Computed values

With HSE06 hybrid DFT, we obtain for a Ga-on-Al substitution paired with a H interstitial (Ga$_{Al}$–H$_{i}$) in alpha-aluminum(III) oxide (space group R$\bar{3}$c) (net spin 0 μB at charge -1 and 1 μB at charge -2) (remark: from an extrapolated curve; such barriers missed their lab check, and real ones can be far lower) a classical activation energy for electron capture at charge -1, from the CC diagram of 0.31 eV and a Marcus electron-capture barrier, q = -1 of 0.30 eV.
With HSE06 hybrid DFT, we obtain for B on C's site next to vanadium (V, which isn't a vacancy) on Si's site in 4H-SiC (space group P63mc) (in its lowest form at each charge) (remark: not checked against measurements) a minimum principal component of the elastic dipole tensor for q = 0 (positive = expansive) of 2.1 eV, a second-largest principal component of the elastic dipole tensor for charge state 0 (positive if the defect expands the lattice) of 12.0 eV and a highest principal component of the elastic dipole tensor, P$_{max}$ (charge state 0, positive for expansion of the host) of 12.0 eV.